At the r²SCAN level, CaAlSiH in #156 shows an energy above hull of 5 meV/atom, a cohesive energy of 3.64 eV/atom and a density of 2.29 g/cm³.
At the r²SCAN level, VO2F in #9 (at 600 K) shows a lattice thermal conductivity of 2.9 W/(m K), an isotopically pure lattice thermal conductivity of 2.9 W/(m K), a lattice thermal conductivity in 100 nm grains of 2.7 W/(m K), a lattice thermal diffusivity of 0.93 mm²/s, an isochoric heat capacity of 3.09 MJ/(m³ K) and a heat capacity weighted anharmonic linewidth percent of frequency of 6.8.
According to r²SCAN, LaNi2As2 in #129 has a plasma energy (a) of 4.0 eV and a plasma energy (c) of 2.8 eV.
At the HSE06 + spin-orbit coupling level, holes in In4S3 in #58 shows a highest power factor over relaxation time (with a coefficient of at least 100 microvolt per K, 300 K) of 5.2 ×10¹⁰ W/(m K² s).
At the r²SCAN level, K2ZrO3 in Pnma shows a vibrational free energy (50 K) of 50 meV/atom, a vibrational free energy (100 K) of 47 meV/atom, a vibrational free energy (200 K) of 32 meV/atom, a vibrational free energy (298 K) of 9 meV/atom, a vibrational free energy (600 K) of -102 meV/atom and a vibrational free energy (1000 K) of -307 meV/atom.
At the r²SCAN level, ZrSnO4 in #65 (at 600 K) shows a lattice thermal conductivity (a) of 11 W/(m K), a lattice thermal conductivity (b) of 12 W/(m K) and a lattice thermal conductivity (c) of 18 W/(m K).
At the r²SCAN level, Ag2GaSbS4 in #31 (at 300 K) shows a cubic forces at classical thermal displacements percent of harmonic of 23, a four phonon percent of heat carrying phonons scattering of 17 and a tunnelling percent of conductivity of 18.
At the r²SCAN level, La3InS6 in P21212 (remark: signs depend on the cell's orientation) shows a piezoelectric strain coefficient (d14) of -4.1 pC/N, a piezoelectric strain coefficient (d25) of -3.3 pC/N and a piezoelectric strain coefficient (d36) of -11.5 pC/N.